Simulation summary

scalar-relativistic MP2 predicts that the isolated neutral Ca–Tc diatomic system (lowest electronic state found, relative to the separate atoms) (remark: not checked against measurements; less sure, as one determinant describes the pair poorly) has an interaction energy (1.8 Å apart) of 2.265 eV and an interaction energy (2 Å apart) of 0.709 eV.

ωB97X-D3(BJ) predicts that the gas-phase abstraction VOCl3 + H → VOCl2 + HCl has a Hirshfeld charge on the V in the first product of 0.57 e, a H-Cl distance (new bond in the second product) of 1.28 Å and a H-Cl Mayer bond order (new bond in the second product) of 0.99.

PBEsol gives layered hexagonal (held flat) GaN with Mg on 8.33% of the cation sites and Nb on 4.17% of the cation sites (stress-free, one quasi-random Ga42Mg4Nb2N48 cell) (remark: not checked against measurements) an energy relative to the wurtzite phase of 368.5 meV per formula unit.

r2SCAN + Boltzmann transport with a constant relaxation time predicts that CrB-type CaSi (Cmcm) (r2SCAN structure, axes c < a < b) (remark: this method missed its lab check on Hall coefficients for a constant mean free path; the mean Hall coefficient's sign depends on the scattering that is assumed; so anisotropic that a polycrystal's value can lie far from the mean) has an ordinary weak-field Hall coefficient at 295 K (negative if electron-like) (field along a) of -6.98 ×10⁻¹⁰ m³/C, an ordinary weak-field Hall coefficient at 295 K (negative if electron-like) (field along b) of 16.5 ×10⁻¹⁰ m³/C, an ordinary weak-field Hall coefficient at 295 K (negative if electron-like) (field along c) of 6.20 ×10⁻¹⁰ m³/C and an ordinary weak-field Hall coefficient at 295 K (negative if electron-like) (averaged over directions) of 5.23 ×10⁻¹⁰ m³/C.

B2GP-PLYP-D3(BJ)//ωB97X-D3(BJ) predicts that the gas-phase dissociative electron attachment e⁻ + PEt → P + C2H5⁻ (remark: not checked against measurements) has a thermochemical threshold energy at 0 K of 2.88 eV.

HSE06 predicts that rhodium substituting for aluminum in alpha-alumina (in its lowest form at each charge) (remark: not checked against measurements) has a transition level above valence band (+1/0) of 1.60 eV, a pressure coefficient of the transition level's height above the valence band (+1/0) of 1 meV/GPa and a pressure coefficient of the transition level's depth below the conduction band (+1/0) of 50 meV/GPa.

transition-state theory on HSE06-D3(BJ)//r2SCAN+rVV10 gives the reaction Mo(CO)6 → Mo(CO)5* + CO at a full inhibitor layer of butylphosphonic acid (bound by BuPO3H2 + OH* → PC4H10O3* + H2O; 3.4 per nm²) on OH-terminated amorphous SiO₂ (4.1 OH nm⁻²) (1.45 nm² cell, gas at 10 Pa) (remark: not checked against measurements; from a constrained structure, not a true saddle; one patch of a glass that a learned potential made; the slab has a lower form; with estimated vibrations) a log10 of the net rate per site in s⁻¹, ignoring competing reactions (150 °C) of -22.4, a log10 of the net rate per site in s⁻¹, ignoring competing reactions (250 °C) of -18.2 and a log10 of the net rate per site in s⁻¹, ignoring competing reactions (350 °C) of -15.3.

ωB97M-V/SMD//B3LYP-D4 with no outer waters predicts that the [In(C₃H₄N₂)₂(H₂O)₄]3+ cation in aqueous media (octahedral, singlet, ligand bound by 2 ring N, protonated at ring N ×2; ligand, in any protonation state: pyrazole) has a HOMO energy of -10.232 eV, a LUMO energy (may be a diffuse state) of -0.003 eV, a continuum solvation energy of -1690.8 kJ/mol and a dipole moment (about the center of mass) of 14.24 D.

r2SCAN + T-matrix and Boltzmann transport gives oxygen vacancies in ZnInGaO₄ (indium gallium zinc oxide) (R3m) (ordered model, (1 Zn + 3 In)-coordinated O site, charge +2, no free-carrier scattering, 1e20 defects/cm³) (remark: this method missed its lab check on dopants that give free carriers; the defect's scattering is probably a little low; the real, disordered material conducts heat much less well; a lower structure may have been missed; this charge state may not be the stable one) a mean phonon-defect scattering rate (0.5 THz) of 0.034 ns⁻¹, a mean phonon-defect scattering rate (1 THz) of 0.58 ns⁻¹, a mean phonon-defect scattering rate (1.5 THz) of 3.6 ns⁻¹, a mean phonon-defect scattering rate (2 THz) of 15 ns⁻¹, a mean phonon-defect scattering rate (3 THz) of 54 ns⁻¹ and a mean phonon-defect scattering rate (4 THz) of 61 ns⁻¹.

RPBE//rev-vdW-DF2 gives the reaction CH2CC* + O* → CHCC* + OH* on Rh(211) (remark: not checked against measurements) a reaction energy (each species adsorbed separately) of 0.24 eV.

B2GP-PLYP-D3(BJ)//ωB97X-D3(BJ) predicts that the gas-phase dissociation BH(NHMe)2 → BH(NHMe) + NHMe (remark: not checked against measurements) has a bond dissociation energy at 0 K of 5.19 eV.

r2SCAN-D4/SMD//B3LYP-D4 with no outer waters predicts that the aqueous equilibrium [Pb(H2O)6]²⁺ + C3H3N2⁻ ⇌ [Pb(C3H4N2)(OH)(H2O)2]⁺ + 3 H2O (ligand, in any protonation state: pyrazole) (remark: the same calculation in ωB97M-V/SMD missed its lab check; the method's mean absolute error on like measurements is 8.8 log units) has a log10 of the binding constant at 25 °C of 15.7.

rev-vdW-DF2 with spin-orbit coupling gives a 5-layer stack of BN in Ab Bc Ca Ac Ba stacking (sites lettered from the bottom, anions in capitals) (remark: not checked against measurements) a calculated band gap of 3.95 eV.

r2SCAN on PBEsol geometries predicts that titanium atoms randomly occupying silicon lattice sites in Ti₅Si₃ (pentatitanium trisilicide) (P6₃/mcm) (6.2 per 100 lattice sites, or 17% of the Si sites) has a density of states at the Fermi level of 0.74 states/(eV atom).

r2SCAN+rVV10 gives the etch step *ZnF2 + HF(g) → *ZnF2-F + H (on 1 O) (HF splitting its H-F bond) on fluorinated wurtzite ZnO(10-10), with 11.9 F per nm² (1.34 nm² cell) (remark: not checked against measurements; an adsorbed atom ends beneath the surface; other bonds change too; the surface is metastable, as it has a lower form) an energy of the same dissociation (from the separated reactants to its lowest product found, which may be bonded otherwise than in the equation) of -1.18 eV.

HSE06 on r2SCAN geometries gives an O atom (bonded to 4 In at 2.08 to 2.25 Å) in amorphous In2O3 (defect-free, quenched sample 4) (remark: such values missed their lab check; a learned potential made the glass) a quadrupole coupling C_Q of ¹⁷O of -2.42 MHz.

CCSD(T)//ωB97X-D3(BJ) gives the gas-phase dissociation SiMeF3 → SiMeF2 + F (remark: not checked against measurements) a bond dissociation energy at 0 K of 7.12 eV.

ωB97M(2)//PBE0-D3(BJ) predicts that the gas-phase reaction TiCp2Me2 + HF → TiCp2MeF + CH4 (remark: not checked against measurements; the barrier from the reactants' complex may be much higher) has an activation enthalpy at 298 K (one step, from separated reactants) of 27.3 kJ/mol.

r2SCAN predicts that interstitial hydrogen paired with off-centre substitutional sulfur on the aluminum site in Al (aluminum) (Fm-3m) (108-site supercell, 4.40 Å apart, sharing 1 host neighbour, H beside 4 Al, S beside 4 Al) (remark: not checked against measurements; may include binding to the vacancy beside S) has a binding energy (positive if they attract) of 0.018 eV.

HSE06 on r2SCAN geometries gives an O atom (bonded to 2 In and 1 Zn; 3.44 Å from the defect) at interstitial H (charge +1; as a hydroxyl; nearest metals In at 2.4 Å, In at 2.5 Å, In at 2.6 Å, In at 2.8 Å and In at 3.3 Å) in amorphous indium zinc oxide with an atomic In:Zn ratio of 5:1 (remark: such values missed their lab check; a learned potential made the glass) a quadrupole coupling C_Q of ¹⁷O of 4.53 MHz.

optB88-vdW//rev-vdW-DF2 gives adsorbed CH₃N(CH₃)CH₂CH₂NCH₃ on Si-terminated CoSi₂(111) (remark: the same calculation in rev-vdW-DF2 missed its lab check) a formation energy (against CH4(g), NH3(g) and H2(g)) of 3.33 eV.

r2SCAN+rVV10 gives the reaction RuO4 → RuO3* + O* at a full inhibitor layer of butylphosphonic acid (bound by BuPO3H2 → PC4H10O3* + ½ H2; 5.7 per nm²), less one molecule per cell, on clean Ru(0001) (1.57 nm² cell) (remark: other bonds change too; the reference layer relaxed to a lower form) a reacting Ru-O distance at the transition state (shorter of two) of 1.94 Å, a reacting Ru-O distance at the transition state (longer of two) of 2.17 Å and a reacting Ru-Ru distance at the transition state of 2.63 Å.

r2SCAN+rVV10 gives wurtzite Al0.67Sc0.33N with Ga on 16.7% of the cation sites ((0001) film at -2% biaxial strain, one quasi-random Al24Sc16Ga8N48 cell) (remark: not checked against measurements) a static permittivity perpendicular to c (at fixed strain) of 9.51 and a static permittivity along c (at fixed strain) of 11.73.

PBEsol predicts that CoSn-type NiIn (remark: not checked against measurements) has a Fermi surface area summed over both spins of 23.6 Å⁻², a mean Fermi velocity of 6.88 ×10⁵ m/s and a density of states at the Fermi level of 0.436 states/(eV atom).

optB88-vdW//rev-vdW-DF2 gives TiCl₄(ads) + AlI₂(ads) → AlClI₂(ads) + TiCl₃(ads) on Al-terminated γ-TiAl(110) (remark: the same calculation in rev-vdW-DF2 missed its lab check; further bonds break past the saddle) an activation barrier from the separately adsorbed reactants of 0.45 eV.

ωB97M-V//ωB97X-D3(BJ) gives the gas-phase ion-pair dissociation e⁻ + HfH₂Cl₂ → HfHCl₂⁺ + H⁻ + e⁻ (remark: not checked against measurements) a thermochemical threshold energy at 0 K of 10.13 eV.

ωB97M-V//ωB97X-D3(BJ) predicts that gaseous NbO(OH)2 (name: dihydroxooxoniobium) has a Nb 4d share of the extra electron's orbital in the relaxed anion of 55 %, a Nb 5s share of the extra electron's orbital in the relaxed anion of 40 % and a root-mean-square radius of the extra electron's orbital in the relaxed anion of 1.9 Å.

r2SCAN + spin-orbit coupling + Boltzmann transport with a constant relaxation time predicts that rock-salt ScBi (Fm-3m) (r2SCAN structure) (remark: the same calculation in r2SCAN missed its lab check on Hall coefficients for a constant mean free path; without dispersion, so weakly bound layers or chains may lie too far apart; the mean Hall coefficient's sign depends on the scattering that is assumed) has an ordinary weak-field Hall coefficient at 295 K (negative if electron-like) of 2.92 ×10⁻¹⁰ m³/C.

ωB97M-V//ωB97X-D3(BJ) predicts that gaseous Si2H4 (name: disilene) has a Si 3p share of the extra electron's orbital in the relaxed anion of 84 %, a Si 3s share of the extra electron's orbital in the relaxed anion of 10 % and a root-mean-square radius of the extra electron's orbital in the relaxed anion of 2.4 Å.

PBEsol at r2SCAN's lattice gives carbon substituting for aluminum in w-aluminum nitride (charge +1, C3v symmetry) a mean distance from C to 4 N neighbours (for the defect's C) of 1.565 Å.

r2SCAN+rVV10 gives wurtzite AlN with Mg on 8.33% of the cation sites and O on 8.33% of the anion sites (stress-free, one quasi-random Al44Mg4N44O4 cell) an effective coordination number of Al of 4.0, a mean bond length of Al of 1.885 Å, an effective coordination number of Mg of 4.0, a mean bond length of Mg of 2.023 Å, an effective coordination number of N of 4.0 and a mean bond length of N of 1.889 Å.

PBEsol on r2SCAN geometries predicts that Si migration by the vacancy mechanism in TaSi2 (P6222) (self-diffusion) (remark: not checked against measurements; activation energies built on it missed their lab check) has a migration barrier (within the (001) plane) of 0.69 eV and a upper bound on the migration barrier (in all three dimensions) of 0.87 eV.